HSE06 gives Zr substituting for Ta (site 2 of 2) in Ta3W4Mo (P4/mmm) (1 in 12) a substitution energy E_sub of 1.07 eV.